Simulation summary

| Crystal | Space group | System | Functional | Remark | Result |
|---|---|---|---|---|---|
| CaMgAu2 | #123 | - | HISS | - | C13 48.29 GPa; C33 108.3 GPa; C44 30.10 GPa; Poisson's ratio νH in the Hill approximation 0.321; speed of sound (longitudinal, polycrystalline) 3.270 km s⁻¹; polycrystalline transverse sound velocity 1.679 km s⁻¹ |
| half-Heusler MgAuSn | F-43m | - | HSE06 | - | computed VBM–CBM gap 0.0 eV |
| NiGa2Se4 | #111 | - | WC | - | volume 23 Å³ per atom |
| LiAlGe | F-43m | - | PBEsol | without LO-TO splitting | maximum zone-center phonon frequency (no LO-TO splitting) 338 cm⁻¹ |
| V4Au2CN | #164 | - | LDA | - | E_f -0.7 eV/atom |
| delta-AuSn | P63/mmc | +3% uniaxial strain along [1-100], other dimensions held | r²SCAN | without LO-TO splitting | maximum zone-center phonon frequency (no LO-TO splitting) 154 cm⁻¹ |
| Cs3TaO2S2 | #44 | - | PET-OMat-S (machine-learned potential) | - | Hill shear modulus 7.70 GPa; E_Hill 18.65 GPa; Poisson's ratio νH in the Hill approximation 0.211; speed of sound (longitudinal, polycrystalline) 2.393 km s⁻¹; polycrystalline transverse sound velocity 1.449 km s⁻¹; Debye temperature from elastic constants 141.5 K |
| Sr4Sb3AsH4 | #8 | - | ωB97X | doubtful: it includes the strain energy of another functional's geometry | ΔH_mix relative to SrAsH (P21/m) and SrSbH (P21/m) 10.46 meV per atom |
| LaY2LuO6 | #156 | (0001)-plane biaxial strain: -0.5% | HSE06 | - | volume 14 Å³ per atom |
| AlZr4InC2 | P-6m2 | - | PET-MAD-S 1.6 (machine-learned potential) | without LO-TO splitting | maximum zone-center phonon frequency (no LO-TO splitting) 557 cm⁻¹ |
| GaAlSe3 | #36 | - | DD-r2SCANH | - | computed VBM–CBM gap 3.0 eV |
| Rb2TeF4Br2 | I4/mmm | - | PBEsol | - | static dielectric constant κ 8 |